DFT results

crystal & symmetry & system & method & remark & result \\
\hline
gas-phase reaction Ga(iPr)Cl2 → GaCl2 + iPr & - & - & a collision-limit estimate on ωB97M(2)//PBE0-D3(BJ) & not checked against measurements & log10 of the upper limit to the high-pressure-limit rate constant (s⁻¹) at 200 °C -12.4; log10 of the upper limit to the high-pressure-limit rate constant (s⁻¹) at 300 °C -6.8; log10 of the upper limit to the high-pressure-limit rate constant (s⁻¹) at 400 °C -2.9 \\
step in which adsorbed Rh(CH3)Cl2 and adsorbed H react to give adsorbed RhCl2 and adsorbed CH4 on Al/Rh-terminated RhAl(110) & - & - & optB88-vdW//rev-vdW-DF2 & this method puts whole depositions too far uphill & ΔE of reaction with adsorbates at infinite separation -0.55 eV \\
H/Si(100)-(2×1) at one H per dimer atom & - & MoO2Cl2 adsorbed on a full inhibitor layer of butylphosphonic acid (bound by BuPO3H2 + H* → PC4H10O3* + H2; 5.1 per nm²), less one molecule per cell,, supercell area of 1.18 nm² & r2SCAN+rVV10 & not checked against measurements; includes a rearrangement of the surface & molecular ΔE_ads (negative for binding) -0.95 eV \\
Ru(0001) with one Ru atom 2.1 Å below the surface replaced by Pt & - & - & BEEF-vdW on rescaled rev-vdW-DF2 geometries & the same calculation in rev-vdW-DF2 missed its lab check on pure metals & reaction energy ΔE for host + Pt(s) → Pt-substituted host + Ru(s) 0.30 eV; impurity segregation energy, E(this site) − E(same site type 4.2 Å deep) 0.32 eV \\
a-InGaZnO (In:Ga:Zn = 1:1:2) & - & O atom (bonded to 2 In and 1 Zn; to 2 In and 2 Zn without the defect; 2.41 Å from the defect) at an O vacancy holding two H (charge 0; as two H on metals; the missing O was bonded to 1 In and 3 Zn; nearest metals Zn at 1.8 Å, In at 2.1 Å, Zn at 2.1 Å, Zn at 2.6 Å and Zn at 3.5 Å) & DFT (r2SCAN) & such values missed their lab check; a learned potential made the glass & C_Q (e²qQ/h) of ¹⁷O 3.96 MHz; quadrupolar asymmetry parameter ηQ 0.35 \\
gas-phase ligand exchange SiCl4 + Al(N(CH3)2)3 → SiCl3N(CH3)2 + Al(N(CH3)2)2Cl & - & - & ωB97X-D3(BJ) & - & distance between the Si and Cl atoms of the reacting bond in the first reactant 2.02 angstrom; Mayer bond order of the reacting Si-Cl bond in the first reactant 1.25; net charge on the Si atom in reactant 1 by Hirshfeld partitioning 0.34 e; d(Al–N) of the reacting bond in the second reactant 1.78 angstrom; Mayer bond order of the second reactant's reacting aluminum–nitrogen bond 1.11; charge on the aluminum centre in the second reactant by Hirshfeld partitioning 0.58 e \\
gallium phosphide (GaP) & F-43m, cubic & Ga-site Tl at the (111) ISF, q = 0 & r2SCAN (VASP) & - & relaxation volume far from the fault 11.6 Å3 \\
gaseous ZrMe(OMe)3 & - & - & PBE0-D3(BJ) & - & central-atom-to-ligand Zr-C distance 2.242 angstrom; central-atom-to-ligand Zr-O distance 1.920 angstrom; IAO partial charge of the central Zr atom 1.56 e; QTAIM charge on the central Zr 2.53 e \\
low-density amorphous InGaZnO4 (5.53 g/cm³) & - & Zn atom (bonded to 4 O at 1.96 to 2.03 Å), pristine, quenched model 5 & LAK on r2SCAN geometries & such values missed their lab check; a learned potential made the glass & ⁶⁷Zn quadrupolar coupling constant C_Q 15.0 MHz \\
dissociative electron capture by gaseous SiCl2(SH) to give SiCl(SH)⁻ and atomic chlorine & - & - & ωB97M-V//ωB97X-D3(BJ) & not checked against measurements & 0 K thermochemical threshold energy 1.85 eV \\
reaction between H2SO4 and In(OH)2(AsH2)(H2O) in aqueous solution giving S(O)2(OH)(OIn(OH)2(H2O)) and AsH3 & - & 1 mol dm⁻³ in pure water, undissociated forms, no explicit solvent & ωB97M-V/SMD//B3LYP-D4 & checked against only a few measurements & reaction Gibbs energy ΔrG at 25 °C -45.5 kJ mol⁻¹; change in electronic energy on reaction -57.5 kJ mol⁻¹ \\
gas-phase reaction GaH2(SiH3) → GaH(SiH3) + H & - & - & ωB97M-V//PBE0-D3(BJ) & not checked against measurements & bond dissociation enthalpy (BDE) at 298 K 327.2 kJ mol⁻¹; free energy change ΔG for the reaction at 298 K, 1 bar 294 kJ mol⁻¹; free energy change ΔG for the reaction at 500 K, 1 bar 271 kJ mol⁻¹; free energy change ΔG for the reaction at 700 K, 1 bar 248 kJ mol⁻¹ \\